DFT results

- TiNb₂Ga₃ (Cmmm): HSE06 average volume per atom 16.0 A^3/atom
- Cu2HfP2 (P-3m1), -1.5% biaxial strain in the (0001) plane: PBEsol (remark: without LO-TO splitting) highest Γ-point phonon frequency 363 1/cm
- Mn₂CuCoSe₄ (P4̄2m): mBEEF net magnetic moment μ 1.21 μB/atom
- C₂₀H₂₀S₂ (P1̄), pressurized to 1 GPa: LDA (remark: doubtful) mh* (harmonic average over directions) 2.839 m0
- Sc₅Bi₄Se (Immm): PET-MAD-S 1.6 (machine-learned potential) formation energy -1.04 eV per atom
- Cs2KRbSe6 (Cm): PBEsol average volume per atom 33.4 A^3/atom
- Fr₃HBr₂ (P3̄m1), cell parameters taken from Fr₃HCl₂: HSEsol calculated smallest valence-to-conduction band gap at the same k-point 3.931 eV, G_Hill 6.28 GPa, E_VRH 16.61 GPa, second-order elastic constant C11 22.09 GPa, second-order elastic constant C12 9.25 GPa, second-order elastic constant C13 14.66 GPa
- ZrPd₆Ga (Amm2), +0.5% biaxial strain parallel to (001): HISS DOS within ~0.4 eV of EF 0.185 states/eV per atom